With PBEsol, we obtain for WInO₄ (Cmmm) a calculated band-gap energy of 0.0 eV.